First-principles data

cubic ordered Hf0.5Zr0.5Mn2 (space group F-43m), +0.5% strain applied along the [110] axis
functional: GGA-PBEsol
crystallographic density D_x: 9.862 g/cm^3
mean NN distance: 2.576 Å
shortest center-to-vertex distance in the Zr coordination polyhedron: 2.856 Å
maximum distance from Zr to its first-shell neighbors: 2.996 Å
average lateral strain: -0.186 %

rhombohedral ordered MgSe0.5Te0.5 (space group R-3m)
functional: PBEsol on HSE06 bands + spin-orbit coupling
isotropic average of the electron mobility at T = 300 K: 176.9 cm²/(V s)
in-plane (basal) electron mobility at 300 K: 178.3 cm²/(V s)
electron mobility (∥ c, 300 K): 174.1 cm²/(V s)
isotropically averaged hole mobility (T = 300 K): 60.84 cm²/(V s)
mobility of holes parallel to the basal plane at T = 300 K: 87.47 cm²/(V s)
hole mobility μ_h along [001] at 300 K: 7.576 cm²/(V s)

InAl3As3Sb (space group P3m1)
functional: DFT-LDA
hole effective mass (harmonic mean over directions): 0.184 m_0

tetragonal Y2BiO2 (space group I4/mmm), +3% strain applied along the [100] axis
functional: HSE06 hybrid DFT
remark: without LO-TO splitting
maximum zone-center phonon frequency (no LO-TO splitting): 533 cm⁻¹